Compound  Symmetry  Case  Theory  Remark  Result  observed
amorphous In-Zn oxide (In:Zn = 1:1)  -  H atom (neighbours In at 1.88 Å (which has 4 O), Zn at 1.99 Å (5 O), In at 2.16 Å (5 O); nearest O at 2.54 and 2.54 Å) at interstitial H (charge -1; as H on metal; nearest metals In at 1.9 Å, Zn at 2.0 Å, In at 2.2 Å, In at 3.0 Å and In at 3.4 Å)  DFT (r2SCAN)  such values missed their lab check, which had only other elements; a learned potential made the glass; usually not the lowest form at this charge; includes a lasting rearrangement of the glass  quadrupole coupling C_Q of ²H 0.032 MHz; field-gradient asymmetry η 0.46  -
titanium nitride  Fm-3m, no. 225  (335) facet, unreconstructed step vicinal to Ti-terminated (111), second-lowest-energy edge termination in PBEsol at midway chemical potentials, least-coordinated atom Ti with 3 neighbours, 0.33 excess N per step period relative to bulk and terraces  RPBE on rescaled PBEsol geometries  not checked against measurements  work function 3.9 eV  TiN (Fm-3m): work function = 4.5 eV (approximate value)
cleavage of the Zr–O bond by H3PO4 in water for the Zr(OH)3-OZr(OH)3 cluster model of ZrO2  -  3 additional explicit water molecules, 1 M etchant, pathway in which the metal first binds the incoming group  PBE0-D3(BJ)/SMD//B3LYP-D4  this method missed its lab check; the metal has fewer neighbors than in many solids, so may react far more easily than its film; the metal may hold too few waters; ωB97M-V's barriers on metals are below measured ones; forms with a further bridge, which can be much lower, were left out  Gibbs energy barrier at 25 °C (largest rise from the reactants or any minimum reached first, even off the path) 51.5 kJ/mol; log10 of the Eyring rate per bond in s⁻¹ (25 °C, 1 mol/L of etchant) 3.8  -
wurtzite aluminum nitride  -  zirconium at the aluminum position adjacent to titanium at the aluminum position, charge -1, spin 1/2, about Cs symmetry, nucleus: Al with 4 N at 1.84 to 1.90 Å, 3.27 Å from the atom with the most spin, mean of 2 alike  DD-PBE0 on HSE06 geometries  the ground state is unsure  quadrupole coupling eQVzz/h of ²⁷Al -2.84 MHz; net spin on the atom (in its Voronoi cell) 0.006 electrons  -
tantalum disilicide  P6222, no. 180  freestanding 0.78-nm-thick (10-10)-oriented thin film, atomic layers: 11, termination: Si on both faces, as-cut spacing to next Si layer: 0.66 Å  PBEsol on rescaled r2SCAN geometries  this method missed its lab check on elements' work functions  work function 4.48 eV  -
clean (001) surface of anatase TiO2  -  etch step *TiCl3 + HCl(g) → *TiCl3-Cl + H (on 1 Cl) (HCl splitting its H-Cl bond; once the site has reacted with 3 HCl), lateral cell area of 1.28 nm²  HSE06-D3(BJ)//r2SCAN+rVV10  not checked against measurements; a barrierless path may exist; a higher saddle may lie on the way; other bonds change too; the product isn't quite the equation's; the saddle covers only a later part of the step; the saddle covers only part of the step; the surface is metastable, as it has a lower form  reverse barrier 0.33 eV  -
an O vacancy in amorphous In-Al-Zn oxide (In:Al:Zn = 3:1:2)  -  mean over sites  hybrid DFT (HSE06)  a learned potential made the glass; probably too shallow; leaves out levels buried in the valence band, so may be too shallow; some of its traps are shallow in r2SCAN, and may ionise in a larger cell  filled Kohn-Sham defect level relative to the conduction band minimum (charge 0) -1.22 eV  -
zinc-blende GaP  F-43m  Ga on P's site, in its lowest form at each charge  hybrid DFT (HSE06)  the spin is unsure; not checked against measurements  transition level above the valence band top at a hydrostatic volume change of -1.5% (0/-1) 0.839 eV; transition level above the valence band top at a hydrostatic volume change of +1.5% (0/-1) 0.844 eV; transition level above the valence band top at -2% biaxial strain in the (001) plane in the most favourable orientation (0/-1) 0.812 eV; transition level above the valence band top at +2% biaxial strain in the (001) plane in the most favourable orientation (0/-1) 0.699 eV; transition level above the valence band top at -1% strain under uniaxial stress along [110] in the most favourable orientation (0/-1) 0.753 eV; transition level above the valence band top at +1% strain under uniaxial stress along [110] in the most favourable orientation (0/-1) 0.831 eV  -
hexagonal La2O3  P-3m1  Y on La's site, charge +1, spin 1/2, about C1 symmetry, nucleus: La with 7 O at 2.32 to 2.80 Å, 2.8 Å from the atom with the most spin  hybrid DFT (HSE06)  the isotropic part lacks core polarization  principal ¹³⁹La hyperfine value (smallest in size) -16.3 MHz; principal ¹³⁹La hyperfine value (middle in size) -18.5 MHz; principal ¹³⁹La hyperfine value (largest in size) -19.3 MHz  -
HfO2/SiO2 on Si(110)  -  Si dangling bond (backed by three Si, a centre of the Pb family) near the interface, 0.6 Å into the Si from interface 4, the lower (110) face of Si against SiO2, total charge 0, reaction: Si• + H2 → Si-H + H  hybrid DFT (HSE06)  one path at one site in one model; the released atom ends up bonded, not free; this method missed its lab check  forward barrier 0.96 eV; reverse barrier 0.94 eV; reaction energy (final less initial state) 0.02 eV  -
CH3C* → CH3* + C* on Rh(100)  -  -  harmonic transition-state theory on optB88-vdW//rev-vdW-DF2  the same calculation in rev-vdW-DF2 missed its lab check on barriers  log10 of the forward rate constant in s⁻¹ (200 °C) 0.8; log10 of the forward rate constant in s⁻¹ (300 °C) 3.0; log10 of the forward rate constant in s⁻¹ (400 °C) 4.5; log10 of the backward rate constant in s⁻¹ (300 °C, per site at unit coverages) 4.4  -
zirconia  Pca21, no. 29  polar orthorhombic, shortest axis b and longest a, shear system (001)[010], other five stress components relaxed  DFT (PBEsol)  the same calculation in r2SCAN missed its lab check  ideal shear strength (first peak of the true stress) 7.09 GPa  -
atomic H adsorbed on Si-terminated NbSi2(10-12) precovered with 6.5 Br per nm²  -  1.53 nm² cell  rev-vdW-DF2  the surface itself rearranges  net Bader charge on the adsorbate -0.50 e; work function change on adsorption -0.07 eV; highest harmonic wavenumber of the adsorbate 1491 cm-1  -
reaction Ti(N(CH3)2)3(Cp)* → Ti(N(CH3)2)2(Cp)* + N(CH3)2* on Si-terminated C54-TiSi2(111) precovered with 7.7 CH3 per nm²  -  simulation cell of 1.82 nm² in the surface plane  harmonic transition-state theory on r2SCAN+rVV10//rev-vdW-DF2  the same calculation in rev-vdW-DF2 missed its lab check on clean surfaces' barriers; the barrier may be too high, as the path starts above the reactants' lowest state; the surface itself rearranges; the layer rearranges into a higher form than its reference, and a lower one may exist; may be too fast, as any rise to the separated fragments isn't counted  log10 of the reaction probability per collision from the gas (300 °C, if the layer doesn't block it) -20.1  -
Me-amd adsorbed on Al/Cu-terminated η2-CuAl(001) (axes b < c < a)  -  Me-amd: N,N'-dimethylacetamidinate  optB88-vdW//rev-vdW-DF2  the same calculation in rev-vdW-DF2 missed its lab check  formation energy (against CH4(g), NH3(g) and H2(g)) 1.89 eV  -
alpha-gallium oxide  -  manganese at the gallium position, charge state +1, 3 unpaired electrons, free-carrier scattering neglected, defect concentration 1 × 10²⁰ cm⁻³, T = 300 K, RTA  r2SCAN + T-matrix and Boltzmann transport  this method missed its lab check on dopants that give free carriers; the defect's scattering is probably a little low; leaves out scattering by the defect's spin or reorientation  phonon frequency (below which 50% of the heat is carried) 2.6 THz; phonon mean free path (below which 50% of the heat is carried) 68 nm  -